Relaxed structures from a DFT study of interstitial Cu at the Frank partial of vacancy type in Si (Fd-3m)

They can include metastable forms and reference structures, such as a clean host or a free molecule. Learned potentials proposed many of the starting structures, and made any amorphous part.

The defect in the dipole's cell (CuSi616, charge +3), relaxed in r2SCAN:
617
Lattice="21.269 -20.057 -2.2998 19.0102 20.057 1.6686 0 0 15.3992" pbc="T T T"
Si 34.043 -6.056 -0.585
Si 34.058 -3.661 -0.605
Si 29.585 -3.151 -0.606
Si 36.289 -2.793 -0.62
Si 31.869 -7.062 -0.548
Si 23.002 -13.385 -0.361
Si 23.031 -11.033 -0.365
Si 29.717 -10.598 -0.444
Si 25.259 -10.161 -0.394
Si 25.289 -7.802 -0.392
Si 20.736 -7.302 -0.356
Si 27.479 -6.799 -0.432
Si 20.723 -4.995 -0.351
Si 27.505 -4.422 -0.415
Si 22.924 -4.219 -0.358
Si 18.586 -1.139 -0.364
Si 18.444 -17.279 -0.338
Si 20.717 -16.524 -0.347
Si 20.746 -14.174 -0.34
Si 16.19 -13.325 -0.302
Si 16.201 -10.962 -0.294
Si 18.484 -10.344 -0.328
Si 18.496 -8.024 -0.336
Si 14.018 -6.885 -0.294
Si 14.03 -4.55 -0.332
Si 16.336 -4.174 -0.345
Si 22.742 -1.94 -0.288
Si 11.761 -9.717 -0.194
Si 11.725 -7.327 -0.163
Si 24.85 -1.116 -0.211
Si 7.356 -6.051 -0.083
Si 24.828 1.15 -0.118
Si 7.388 -3.635 -0.042
Si 9.657 -2.888 -0.047
Si 2.825 -0.381 0.041
Si 27.104 1.382 0.048
Si 7.311 0.443 0.126
Si 9.547 -0.349 0.241
Si 30.737 0.359 1.077
Si 32.971 -0.435 1.194
Si 30.736 -3.89 1.325
Si 32.916 -2.872 1.31
Si 13.167 -1.369 1.276
Si 39.71 -0.381 1.304
Si 37.462 0.394 1.282
Si 30.722 -6.324 1.372
Si 15.445 -1.141 1.436
Si 30.623 2.901 1.369
Si 32.891 3.653 1.365
Si 32.925 6.073 1.408
Si 26.373 -13.255 1.537
Si 26.4 -10.879 1.526
Si 28.579 -9.88 1.485
Si 28.616 -7.491 1.481
Si 24.123 -7.141 1.54
Si 26.307 -3.864 1.533
Si 15.426 1.127 1.53
Si 28.553 7.352 1.488
Si 28.52 9.742 1.519
Si 21.866 -17.287 1.576
Si 24.124 -16.488 1.568
Si 17.323 -14.126 1.614
Si 24.146 -14.126 1.561
Si 19.6 -13.425 1.589
Si 19.625 -11.085 1.591
Si 21.88 -10.319 1.565
Si 15.111 -10.1 1.638
Si 21.896 -7.987 1.564
Si 15.104 -7.754 1.625
Si 17.395 -7.247 1.592
Si 17.411 -4.946 1.58
Si 24.118 -4.814 1.556
Si 19.632 -4.232 1.576
Si 12.961 -3.659 1.591
Si 19.595 -1.925 1.57
Si 21.739 -1.151 1.633
Si 17.535 1.949 1.604
Si 26.263 6.905 1.616
Si 24.08 10.981 1.618
Si 24.093 13.343 1.626
Si 12.835 -10.648 1.712
Si 26.06 -1.577 1.716
Si 21.689 1.151 1.682
Si 17.355 4.229 1.681
Si 23.94 4.188 1.665
Si 12.772 4.419 1.74
Si 26.245 4.57 1.657
Si 19.554 5.007 1.673
Si 19.546 7.315 1.677
Si 14.992 7.806 1.715
Si 21.785 8.041 1.657
Si 15.027 10.166 1.717
Si 21.799 10.36 1.651
Si 17.253 11.043 1.687
Si 17.284 13.395 1.684
Si 19.538 14.187 1.663
Si 19.566 16.537 1.67
Si 21.838 17.292 1.661
Si 8.411 -6.997 1.824
Si 10.657 -6.371 1.786
Si 10.656 -3.951 1.836
Si 23.831 1.917 1.785
Si 12.804 6.798 1.756
Si 10.569 10.591 1.771
Si 3.977 -3.551 1.911
Si 6.246 -2.801 1.899
Si 3.998 2.801 1.943
Si 10.691 3.146 1.931
Si 6.232 3.662 1.934
Si 6.243 6.055 1.91
Si 8.421 7.055 1.877
Si 6.198 -0.388 2.027
Si 27.677 0.126 2.025
Si 3.96 0.409 1.978
Si 10.562 0.683 2.221
Si 29.716 -0.676 2.944
Si 12.6 -0.118 3.145
Si 34.084 0.401 3.144
Si 34.052 -3.656 3.239
Si 29.589 -3.142 3.24
Si 36.285 -2.792 3.229
Si 36.322 -0.398 3.193
Si 31.864 -7.054 3.296
Si 34.041 -6.051 3.263
Si 34.034 2.816 3.272
Si 36.305 3.566 3.261
Si 29.621 3.971 3.335
Si 31.87 7.018 3.348
Si 29.717 -10.596 3.404
Si 27.48 -6.795 3.416
Si 27.508 -4.417 3.432
Si 16.44 -1.902 3.382
Si 29.625 6.392 3.386
Si 18.444 -17.279 3.511
Si 20.717 -16.524 3.503
Si 20.747 -14.173 3.509
Si 23.002 -13.385 3.489
Si 16.191 -13.324 3.546
Si 23.031 -11.033 3.485
Si 18.484 -10.344 3.521
Si 25.259 -10.16 3.456
Si 18.496 -8.024 3.514
Si 25.29 -7.801 3.457
Si 20.736 -7.302 3.493
Si 20.724 -4.995 3.498
Si 14.029 -4.55 3.518
Si 16.335 -4.175 3.505
Si 22.925 -4.219 3.49
Si 18.585 -1.139 3.486
Si 18.535 1.163 3.536
Si 14.219 1.582 3.451
Si 25.176 7.772 3.546
Si 25.171 10.118 3.534
Si 27.446 10.671 3.461
Si 16.201 -10.961 3.555
Si 14.018 -6.886 3.555
Si 22.742 -1.94 3.561
Si 24.849 -1.116 3.634
Si 20.678 1.937 3.598
Si 27.317 3.674 3.579
Si 13.975 3.87 3.641
Si 20.647 4.244 3.594
Si 16.162 4.821 3.615
Si 22.865 4.963 3.589
Si 16.161 7.149 3.632
Si 22.886 7.262 3.579
Si 18.386 7.998 3.607
Si 18.405 10.33 3.607
Si 13.885 10.882 3.647
Si 20.657 11.101 3.581
Si 13.914 13.26 3.638
Si 20.684 13.439 3.583
Si 16.139 14.134 3.612
Si 22.959 14.143 3.558
Si 16.162 16.498 3.606
Si 18.417 17.299 3.597
Si 11.761 -9.718 3.653
Si 11.725 -7.328 3.686
Si 24.828 1.151 3.728
Si 11.668 7.489 3.693
Si 11.707 9.879 3.691
Si 7.357 -6.052 3.764
Si 7.388 -3.635 3.806
Si 9.658 -2.888 3.802
Si 9.547 3.893 3.85
Si 9.561 6.323 3.801
Si 2.824 -0.381 3.891
Si 0.575 0.394 3.868
Si 27.105 1.384 3.887
Si 7.366 2.877 3.862
Si 7.311 0.442 3.976
Si 9.547 -0.349 4.091
Si 30.736 0.361 4.924
Si 32.97 -0.433 5.043
Si 13.167 -1.368 5.126
Si 37.458 0.394 5.13
Si 30.722 -6.324 5.222
Si 30.736 -3.89 5.171
Si 32.916 -2.87 5.16
Si 39.708 -0.381 5.153
Si 30.624 2.903 5.216
Si 32.892 3.655 5.214
Si 28.579 -9.88 5.334
Si 28.616 -7.491 5.329
Si 15.445 -1.141 5.287
Si 32.926 6.074 5.255
Si 28.553 7.351 5.333
Si 21.868 -17.287 5.424
Si 24.125 -16.488 5.418
Si 24.146 -14.126 5.41
Si 19.602 -13.424 5.438
Si 26.373 -13.255 5.386
Si 19.626 -11.085 5.44
Si 26.4 -10.879 5.375
Si 21.88 -10.319 5.414
Si 21.896 -7.986 5.413
Si 17.395 -7.246 5.442
Si 24.123 -7.142 5.389
Si 17.412 -4.946 5.43
Si 24.117 -4.815 5.405
Si 19.632 -4.232 5.426
Si 26.306 -3.866 5.38
Si 12.962 -3.659 5.44
Si 19.595 -1.924 5.42
Si 15.423 1.127 5.383
Si 28.52 9.742 5.367
Si 17.325 -14.125 5.462
Si 15.112 -10.099 5.487
Si 15.104 -7.753 5.475
Si 21.739 -1.151 5.482
Si 21.689 1.15 5.532
Si 17.532 1.949 5.458
Si 17.355 4.23 5.53
Si 23.941 4.187 5.513
Si 26.246 4.567 5.5
Si 19.554 5.008 5.521
Si 26.263 6.902 5.466
Si 19.546 7.315 5.527
Si 21.785 8.041 5.506
Si 21.799 10.36 5.5
Si 17.253 11.043 5.537
Si 24.081 10.98 5.465
Si 24.093 13.342 5.475
Si 17.284 13.395 5.533
Si 19.538 14.187 5.512
Si 19.566 16.537 5.519
Si 21.838 17.292 5.511
Si 12.835 -10.646 5.561
Si 10.657 -6.37 5.636
Si 26.054 -1.58 5.563
Si 23.833 1.916 5.632
Si 12.772 4.417 5.589
Si 12.805 6.797 5.605
Si 14.993 7.806 5.565
Si 15.027 10.166 5.566
Si 10.567 10.596 5.619
Si 8.41 -6.992 5.672
Si 10.657 -3.95 5.685
Si 6.246 -2.802 5.748
Si 8.42 7.056 5.726
Si 3.977 -3.551 5.76
Si 3.961 0.409 5.827
Si 3.998 2.802 5.792
Si 10.691 3.146 5.781
Si 6.232 3.663 5.784
Si 6.243 6.056 5.759
Si 6.199 -0.389 5.876
Si 27.667 0.125 5.862
Si 10.561 0.683 6.07
Si 29.702 -0.682 6.776
Si 36.323 -0.398 7.043
Si 12.598 -0.119 6.996
Si 34.084 0.402 6.992
Si 31.868 -7.061 7.14
Si 34.042 -6.055 7.111
Si 34.055 -3.66 7.085
Si 29.584 -3.151 7.09
Si 36.287 -2.792 7.078
Si 34.036 2.818 7.119
Si 36.307 3.568 7.112
Si 16.441 -1.901 7.232
Si 29.599 3.976 7.17
Si 29.624 6.399 7.234
Si 31.872 7.02 7.195
Si 23.002 -13.385 7.338
Si 23.031 -11.033 7.335
Si 29.717 -10.598 7.252
Si 25.259 -10.161 7.305
Si 25.289 -7.802 7.306
Si 20.737 -7.301 7.343
Si 27.479 -6.8 7.266
Si 20.724 -4.994 7.347
Si 27.505 -4.422 7.28
Si 22.925 -4.22 7.339
Si 18.586 -1.138 7.336
Si 14.216 1.582 7.303
Si 27.444 10.677 7.306
Si 18.448 -17.279 7.359
Si 20.72 -16.524 7.352
Si 20.747 -14.173 7.359
Si 16.199 -13.318 7.396
Si 16.204 -10.955 7.405
Si 18.487 -10.341 7.371
Si 18.497 -8.022 7.363
Si 14.019 -6.883 7.405
Si 14.03 -4.548 7.367
Si 16.337 -4.174 7.355
Si 22.739 -1.941 7.411
Si 18.537 1.164 7.387
Si 20.681 1.938 7.449
Si 27.303 3.666 7.43
Si 20.647 4.245 7.443
Si 22.864 4.965 7.436
Si 22.885 7.264 7.428
Si 25.175 7.775 7.393
Si 25.171 10.12 7.383
Si 20.657 11.101 7.43
Si 20.684 13.439 7.432
Si 22.96 14.142 7.407
Si 18.417 17.299 7.446
Si 11.762 -9.714 7.503
Si 11.726 -7.324 7.536
Si 24.848 -1.118 7.484
Si 13.974 3.87 7.491
Si 16.161 4.822 7.465
Si 16.161 7.15 7.482
Si 11.668 7.488 7.541
Si 18.386 7.998 7.456
Si 11.707 9.879 7.536
Si 18.405 10.33 7.457
Si 13.884 10.883 7.496
Si 13.914 13.26 7.484
Si 16.139 14.135 7.461
Si 16.16 16.499 7.453
Si 7.357 -6.052 7.615
Si 24.825 1.148 7.578
Si 9.561 6.323 7.65
Si 7.388 -3.635 7.656
Si 9.657 -2.888 7.652
Si 2.825 -0.381 7.74
Si 0.577 0.393 7.716
Si 27.104 1.374 7.733
Si 7.366 2.877 7.711
Si 9.547 3.893 7.699
Si 7.311 0.442 7.825
Si 9.547 -0.349 7.941
Si 30.744 0.283 8.776
Si 32.994 -0.444 8.901
Si 30.745 -3.909 9.009
Si 32.924 -2.882 9.011
Si 13.167 -1.369 8.976
Si 39.712 -0.381 9.002
Si 37.464 0.394 8.977
Si 30.727 -6.339 9.067
Si 15.445 -1.141 9.136
Si 30.639 2.997 9.067
Si 32.921 3.671 9.073
Si 32.933 6.089 9.104
Si 26.373 -13.257 9.236
Si 26.399 -10.881 9.225
Si 28.579 -9.885 9.183
Si 28.615 -7.496 9.177
Si 24.122 -7.144 9.239
Si 26.305 -3.873 9.229
Si 15.423 1.127 9.232
Si 28.547 7.371 9.173
Si 28.518 9.757 9.214
Si 21.868 -17.287 9.275
Si 24.125 -16.489 9.268
Si 17.326 -14.124 9.314
Si 24.146 -14.126 9.26
Si 19.603 -13.424 9.289
Si 19.626 -11.084 9.291
Si 21.88 -10.319 9.264
Si 15.118 -10.091 9.338
Si 21.895 -7.987 9.263
Si 15.107 -7.746 9.325
Si 17.399 -7.243 9.292
Si 17.414 -4.943 9.28
Si 24.115 -4.817 9.255
Si 19.635 -4.229 9.276
Si 12.962 -3.659 9.291
Si 19.597 -1.922 9.27
Si 21.741 -1.148 9.332
Si 17.531 1.95 9.308
Si 26.24 4.575 9.347
Si 26.26 6.91 9.316
Si 21.799 10.361 9.35
Si 24.08 10.982 9.315
Si 24.093 13.343 9.324
Si 12.842 -10.631 9.412
Si 26.041 -1.59 9.418
Si 21.693 1.153 9.384
Si 17.355 4.23 9.38
Si 23.937 4.193 9.363
Si 12.772 4.419 9.439
Si 19.554 5.008 9.371
Si 19.546 7.315 9.377
Si 14.992 7.806 9.414
Si 21.784 8.042 9.355
Si 15.027 10.166 9.415
Si 17.253 11.043 9.386
Si 17.284 13.395 9.382
Si 19.538 14.187 9.362
Si 19.566 16.537 9.368
Si 21.838 17.292 9.36
Si 8.41 -6.992 9.524
Si 10.657 -6.37 9.486
Si 10.657 -3.95 9.535
Si 23.838 1.921 9.482
Si 12.804 6.798 9.455
Si 10.569 10.591 9.466
Si 3.977 -3.551 9.61
Si 6.246 -2.802 9.598
Si 3.998 2.801 9.642
Si 10.69 3.146 9.631
Si 6.232 3.662 9.633
Si 6.243 6.055 9.608
Si 8.42 7.055 9.575
Si 6.199 -0.389 9.726
Si 27.68 0.111 9.71
Si 3.96 0.409 9.677
Si 10.561 0.683 9.92
Si 29.705 -0.817 10.587
Si 12.598 -0.119 10.846
Si 34.102 0.402 10.842
Si 34.06 -3.665 10.937
Si 29.59 -3.251 10.949
Si 36.29 -2.794 10.929
Si 36.336 -0.4 10.892
Cu 29.861 1.603 10.859
Si 31.867 -7.059 10.996
Si 34.044 -6.059 10.962
Si 34.049 2.816 10.975
Si 36.317 3.568 10.962
Si 31.892 7.038 11.049
Si 29.717 -10.597 11.103
Si 27.474 -6.82 11.117
Si 27.485 -4.448 11.136
Si 16.441 -1.9 11.082
Si 29.595 4.085 11.064
Si 29.631 6.489 11.091
Si 18.449 -17.279 11.213
Si 20.72 -16.524 11.203
Si 20.747 -14.174 11.209
Si 23.002 -13.387 11.189
Si 16.197 -13.32 11.248
Si 23.029 -11.036 11.185
Si 18.486 -10.341 11.221
Si 25.257 -10.167 11.156
Si 18.498 -8.02 11.214
Si 25.283 -7.811 11.157
Si 20.739 -7.298 11.193
Si 20.728 -4.99 11.198
Si 14.03 -4.548 11.218
Si 16.337 -4.173 11.205
Si 22.929 -4.211 11.19
Si 18.586 -1.138 11.187
Si 18.537 1.164 11.236
Si 14.216 1.582 11.153
Si 25.173 7.778 11.245
Si 25.17 10.122 11.233
Si 27.444 10.677 11.16
Si 16.204 -10.957 11.256
Si 14.019 -6.883 11.255
Si 22.746 -1.93 11.261
Si 24.858 -1.106 11.341
Si 20.68 1.939 11.298
Si 27.298 3.704 11.287
Si 13.974 3.871 11.341
Si 20.646 4.245 11.293
Si 16.161 4.822 11.315
Si 22.863 4.966 11.288
Si 16.16 7.15 11.332
Si 22.884 7.265 11.278
Si 18.385 7.998 11.306
Si 18.405 10.331 11.306
Si 13.885 10.882 11.345
Si 20.657 11.101 11.28
Si 13.915 13.259 11.334
Si 20.684 13.44 11.282
Si 16.14 14.134 11.31
Si 22.959 14.143 11.257
Si 16.162 16.498 11.302
Si 18.418 17.299 11.296
Si 11.763 -9.712 11.357
Si 11.726 -7.323 11.387
Si 24.854 1.163 11.418
Si 11.667 7.489 11.392
Si 11.707 9.88 11.387
Si 7.356 -6.052 11.466
Si 7.388 -3.635 11.507
Si 9.657 -2.888 11.502
Si 9.547 3.893 11.549
Si 9.561 6.324 11.5
Si 2.825 -0.381 11.59
Si 0.577 0.393 11.567
Si 27.155 1.386 11.594
Si 7.366 2.877 11.561
Si 7.311 0.442 11.675
Si 9.547 -0.349 11.79
Si 30.778 0.277 12.64
Si 33.015 -0.451 12.741
Si 13.167 -1.368 12.826
Si 37.465 0.394 12.832
Si 30.727 -6.339 12.927
Si 30.749 -3.91 12.892
Si 32.928 -2.887 12.861
Si 39.712 -0.381 12.853
Si 30.63 2.959 12.921
Si 32.91 3.662 12.907
Si 28.58 -9.885 13.035
Si 28.615 -7.496 13.033
Si 15.445 -1.14 12.986
Si 32.93 6.083 12.96
Si 21.868 -17.287 13.126
Si 24.125 -16.489 13.118
Si 24.146 -14.126 13.111
Si 19.602 -13.425 13.139
Si 26.373 -13.257 13.087
Si 19.626 -11.085 13.141
Si 26.399 -10.881 13.076
Si 21.88 -10.319 13.114
Si 21.896 -7.987 13.114
Si 17.396 -7.245 13.142
Si 24.122 -7.143 13.089
Si 17.413 -4.945 13.13
Si 24.115 -4.815 13.106
Si 19.634 -4.23 13.126
Si 26.304 -3.868 13.086
Si 12.962 -3.659 13.141
Si 19.597 -1.923 13.12
Si 15.423 1.127 13.082
Si 28.547 7.376 13.052
Si 28.518 9.761 13.073
Si 17.325 -14.126 13.165
Si 15.112 -10.098 13.188
Si 15.105 -7.752 13.175
Si 21.741 -1.149 13.183
Si 21.705 1.153 13.225
Si 17.531 1.95 13.157
Si 17.355 4.23 13.23
Si 23.933 4.194 13.217
Si 26.234 4.58 13.215
Si 19.554 5.008 13.222
Si 26.259 6.914 13.166
Si 19.545 7.315 13.227
Si 21.784 8.042 13.207
Si 21.799 10.361 13.2
Si 17.253 11.043 13.236
Si 24.08 10.982 13.166
Si 24.093 13.343 13.175
Si 17.284 13.395 13.233
Si 19.538 14.187 13.212
Si 19.567 16.537 13.218
Si 21.839 17.292 13.21
Si 12.836 -10.646 13.262
Si 10.657 -6.369 13.337
Si 26.057 -1.58 13.269
Si 23.852 1.921 13.328
Si 12.772 4.419 13.289
Si 12.804 6.798 13.305
Si 14.992 7.806 13.264
Si 15.027 10.166 13.266
Si 10.568 10.592 13.319
Si 8.41 -6.991 13.376
Si 10.657 -3.95 13.386
Si 6.246 -2.802 13.449
Si 8.42 7.055 13.426
Si 3.977 -3.551 13.46
Si 3.96 0.409 13.527
Si 3.998 2.801 13.493
Si 10.69 3.146 13.481
Si 6.232 3.662 13.483
Si 6.243 6.056 13.459
Si 6.199 -0.389 13.576
Si 27.668 0.125 13.581
Si 10.561 0.683 13.77
Si 29.698 -0.677 14.502
Si 36.33 -0.399 14.745
Si 12.598 -0.119 14.696
Si 34.093 0.401 14.701
Si 34.035 2.816 14.824
Si 36.306 3.567 14.81
Si 16.441 -1.901 14.931
Si 29.605 3.975 14.899
Si 29.625 6.399 14.937
Si 31.872 7.02 14.901
Si 14.216 1.582 15.002
Si 27.443 10.679 15.016
Si 18.543 1.164 15.082
Si 20.688 1.938 15.143
Si 27.305 3.673 15.133
Si 20.646 4.245 15.144
Si 22.862 4.966 15.142
Si 22.885 7.264 15.128
Si 25.174 7.777 15.098
Si 25.17 10.122 15.084
Si 20.657 11.101 15.13
Si 20.684 13.44 15.133
Si 22.959 14.143 15.108
Si 18.419 17.299 15.146
Si 13.974 3.871 15.19
Si 16.161 4.822 15.165
Si 16.161 7.15 15.182
Si 11.667 7.489 15.242
Si 18.385 7.998 15.157
Si 11.707 9.88 15.239
Si 18.404 10.331 15.157
Si 13.885 10.882 15.196
Si 13.915 13.259 15.187
Si 16.14 14.134 15.161
Si 16.163 16.497 15.155
Si 0.577 0.393 15.418
Si 7.366 2.877 15.411
Si 9.547 3.894 15.399
Si 9.561 6.324 15.35
